{"compound": "WCl5/m-HfO2(001) (clean surface)", "system": "coverage 0.95 per nm², intact", "method": "r2SCAN+rVV10", "remark": "the surface is metastable, as it has a lower form; at best metastable, as a reacted form is lower in r2SCAN+rVV10", "shortest bond from adsorbate Cl to surface Hf [Å]": 2.77, "shortest bond from adsorbate W to surface O [Å]": 1.81, "largest change in W-Cl bond length on adsorption [Å]": 0.289}